Calculated properties

crystal	space group	system	theory	electron affinity [eV]
(100) MgZn4S4Se surface	Imm2	5.8 Å thick film	r²SCAN	3.3